crystal  method  remark  log10 of the desorption rate constant in s⁻¹ (200 °C)  log10 of the desorption rate constant in s⁻¹ (300 °C)  log10 of the desorption rate constant in s⁻¹ (400 °C)
Si2Cl6 adsorbed on the (10-12) facet of NbSi2 with Si as the terminating layer  detailed balance with unit sticking on r2SCAN+rVV10//rev-vdW-DF2  the same calculation in rev-vdW-DF2 missed its lab check on binding energies  11.9  12.7  13.3